Formula  Case  Theory  Remark  Transition level above valence band of bixbyite In2O3 (+1/0) [eV]
an O vacancy near the interface of amorphous Al2O3 on bixbyite In2O3(001)  0.1 Å into the amorphous Al2O3 from interface 1, at a site bonded to 2 Al + 2 In  HISS  one site in one model; a metastable level in HSE06; includes a wider rearrangement of the stack; not converged with the cell's size; the same calculation in HSE06 missed its lab check  2.99